Formula  Case  Theory  Remark  Core-level Hf 4f7/2 binding energy (from the vacuum level of the adsorbate-free surface, calibrated to one measured line) [eV]
bare m-HfO$_2$(001) surface  surface Hf atom (bonded to 4 O, and to F of the adsorbate; 0.9 Å below the adsorbate-free surface's top heavy atom) beside intact adsorbed BF3, θ = 0.95 nm⁻²  HSE06 ΔSCF on r2SCAN+rVV10 geometries  its lab check passed, but had no case like this; the surface is metastable, as it has a lower form; partly dissociated, with a bond stretched by over 18%; its calibration, in a metal, may not carry over; at best metastable, as a reacted form is lower; a bond of the surface opens; less sure for a transition metal in a compound  22.40